Simulation summary

1. Ca6GaN5 [P6_3/mcm, #193], C(N) center, site 6g at 0.7 0 0.25, in the growth that favours it most: r²SCAN with HSE06 band edges defect formation energy with E_F halfway between the VBM and CBM 2.57 eV
2. BiCuPdSe3 [P212121], Sn on Bi's site, in the growth that favours it most: r²SCAN with HSE06 band edges defect formation energy with E_F halfway between the VBM and CBM 0.52 eV